First-principles data

Compound	Space group	System	Functional	Energy relative to the unstrained cell [meV/atom]	Mean in-plane stress, positive in tension [GPa]
anatase titania	-	biaxially strained by -1% in the (001) plane	PET-OMat-S (machine-learned potential)	2.050	-2.721
Pb7S3Se3Te	R3m, #160	biaxially strained by +2% in the (0001) plane	DFT (PBEsol)	4.978	1.433